DFT results

Formula  Symmetry  Case  experiment  Theory  Remark  Result
Al4In4ScY3N12  P3m1, trigonal  -  -  SevenNet-0+D3(BJ) (machine-learned potential)  -  shear modulus (VRH average) 73.21 GPa; Hill Young's modulus EH 193.1 GPa; elastic modulus C11 267.5 GPa; elastic modulus C12 143.0 GPa; elastic modulus C13 113.6 GPa; elastic modulus C33 327.1 GPa
beta-NaS  P63/mmc  (11-20) surface, 11.1 Å film  -  HSE  -  electron affinity χ 2.36 eV
SnPbTe2  R-3m, rhombohedral  neutral tin antisite on the tellurium site (SnTe), 28-site supercell  -  GGA-PBEsol  doubtful  total magnetic moment per cell 0.070 Bohr magnetons
BiSbSTe2  -  2D slab  -  GGA-PBEsol  -  unit-cell parameter a 4.166 Å; separation of the outermost nuclei along the surface normal 6.904 Å
VYSi2(010) slab  Pmc21, orthorhombic  16.1 Å thin film  -  LDA  doubtful: it includes the strain energy of another functional's geometry  E_surf 1.82 J/m^2
AlCu2Au  Pmmm, orthorhombic  -  -  GGA-PBEsol  -  shear sound speed (polycrystalline) 1.924 km/s; elastic-constant Debye temperature TD 270.2 K
ZnBe3S2Te2(11-20) slab  R3m, rhombohedral  7.7 Å thin film  -  GGA-PBE  -  E_surf 0.29 J/m^2
Ti2ZrHfO8  P2, monoclinic  neutral vacant oxygen site (VO) (site 1 of 4), 24-atom simulation cell, with respect to the elemental phases  -  GGA-PBE  doubtful: it includes the strain energy of another functional's geometry  ΔEf 5.71 eV
Bi2BrI3Cl2  -  2D slab  -  HSE06@PBE  -  calculated E_gap 3.56 eV
galena (PbS)  -  (001) surface, 14.6 Å thin film  -  LDA  -  E_surf 0.34 J/m^2
VWO4(100) slab  Cmmm, orthorhombic  13.3 Å thin film  -  GGA-PBE  -  E_surf 0.81 J/m^2
PtIrTi2Si4  Pm, monoclinic  -  -  GGA-PBE  -  density of states within about 0.4 eV of the Fermi energy 0.480 states/eV per atom
Cu2Mn(0001) slab  P-3m1, trigonal  18.7 Å thin film  -  r²SCAN  doubtful  density of states within about 0.2 eV of the Fermi energy 1.048 states/eV per atom
CsCl-type CsI  -  -  band gap 6.4 eV  B3PW91  -  calculated E_gap 5.02 eV
InCl(100) slab  Cmcm, orthorhombic  8.6 Å thin film  -  r²SCAN  -  electron affinity χ 3.29 eV
Al2Ga3As4Sb  Cm, monoclinic  neutral antimony antisite on the gallium site (SbGa) (site 1 of 3), 30-site supercell  -  GGA-PBEsol  -  total magnetic moment per cell 0.001 Bohr magnetons; largest atomic spin magnetic moment 0.000 Bohr magnetons